r2SCAN (Freysoldt) run on complex of one Y impurity and an adjacent vacancy (CN = 4 vacant site) in polar-phase HfO2 with Δμ(O) = −4.5 eV finished: depth of the first electron = 2.10 eV, optical depth of the first electron = 3.21 eV, correlation energy U = 0.461 eV, binding energy = 0.695 eV